Computed values

With r2SCAN+rVV10, we obtain for Cs2MgCd2Te4 in Ibam a ΔHf of -1.0 eV per atom.

With HSE06, we obtain for monoclinic P in P21/m, no. 11 a ΔHf of 0.0 eV per atom. As measured, P (red) has a formation enthalpy of -17.6 kJ/mol (298.15 K).

With r2SCAN+rVV10, we obtain for monoclinic NbTe2Se2 in C2/c, no. 15 a ΔHf of -0.5 eV per atom.

Calculations on cubic magnesium cobalt oxide Mg7Co2O9 in Fm-3m, no. 225 with r2SCAN+U yield a ΔHf of -2.6 eV per atom.

Calculations on rhombohedral Bi6O8S in R-3, no. 148 with r²SCAN yield a ΔHf of -1.2 eV per atom.

With HSE06, we obtain for triclinic Na4Ag4GaAl7O16 in P1, no. 1 a ΔHf of -2.2 eV per atom.

Calculations on VAs2 in I4/mcm with r²SCAN yield a ΔHf of -0.3 eV per atom.

With r²SCAN, we obtain for orthorhombic ZnSe2O5 in Pbcn, no. 60 a ΔHf of -1.0 eV per atom. Experiment gives ZnSe2O5 (Pbcn) a formation enthalpy of -888.3 kJ/mol (298 K, approximate, derived from dissolution enthalpy, acid solution calorimetry).

Calculations on LiTa3O3 in Pm-3m with r²SCAN yield a ΔHf of -1.8 eV per atom.

With r²SCAN, we obtain for monoclinic ZnBeSi2N4 in Pc, no. 7 a ΔHf of -1.1 eV per atom.

Calculations on tetragonal BeS2O7 in P-421m, no. 113 with r2SCAN+rVV10 yield a ΔHf of -1.6 eV per atom.

With r²SCAN, we obtain for Zr2Se3S3 in Pm a ΔHf of -1.3 eV per atom.

With r²SCAN, we obtain for cubic Zr2C (spin-restricted) a ΔHf of -0.7 eV per atom.

With r2SCAN+U, we obtain for trigonal Mn3Si2O(PO4)6 in P-31c, no. 163 a ΔHf of -2.4 eV per atom.

With r2SCAN+rVV10, we obtain for monoclinic Cs2Sb3As3Te in P21/c, no. 14 a ΔHf of -0.3 eV per atom.

With r²SCAN, we obtain for orthorhombic Cd2SnGeN4 in Pmn21, no. 31 a ΔHf of 0.0 eV per atom.

Calculations on trigonal Na2Mg2Zr8In3N4 in P3m1, no. 156 with r²SCAN yield a ΔHf of -1.0 eV per atom.

With r²SCAN, we obtain for α-Cr (spin-restricted) a ΔHf of 0.3 eV per atom.

Calculations on monoclinic strontium zinc germanide Sr2ZnGe in P21/m, no. 11 with r²SCAN yield a ΔHf of -0.5 eV per atom.

Calculations on monoclinic Al3NbO4(PO4)2 in P2/c, no. 13 (spin-restricted) with r²SCAN yield a ΔHf of -2.9 eV per atom.

Calculations on monoclinic In17NbSb6S36 in Pm, no. 6 with HSEsol yield a ΔHf of -0.6 eV per atom.

Calculations on Li2CaS2 in P-3m1 with r2SCAN+rVV10 yield a ΔHf of -1.9 eV per atom.

Calculations on NaSbSe2 in Fd-3m with r2SCAN+rVV10 yield a ΔHf of -0.7 eV per atom.

Calculations on MnZn2P2 in P-3m1 with r²SCAN yield a ΔHf of -0.3 eV per atom.

With r2SCAN+rVV10, we obtain for rhombohedral cesium lanthanum yttrium telluride CsLa2Y2Te5 in R-3m, no. 166 a ΔHf of -1.7 eV per atom.

Calculations on orthorhombic GeSi3 in Pmma, no. 51 with r2SCAN+rVV10 yield a ΔHf of 0.0 eV per atom.

With r2SCAN+rVV10, we obtain for tetragonal magnesium indium aluminum telluride Mg5InAl9Te20 in I-4, no. 82 a ΔHf of -0.7 eV per atom.

With r2SCAN+U, we obtain for monoclinic yttrium molybdenum oxide YMo3O11 in P21, no. 4 a ΔHf of -2.1 eV per atom.

With r²SCAN, we obtain for cubic bismuth cadmium oxide Bi12CdO20 in I23, no. 197 a ΔHf of -1.2 eV per atom.

Calculations on orthorhombic Sc2B3C in Fmmm, no. 69 with r²SCAN yield a ΔHf of -0.8 eV per atom.

Calculations on trigonal Ge4Si4B9As8N9 in P3m1, no. 156 with r²SCAN yield a ΔHf of -0.8 eV per atom.

Calculations on cubic ZrRu2 intermetallic in Fd-3m, no. 227 with r²SCAN yield a ΔHf of -0.4 eV per atom.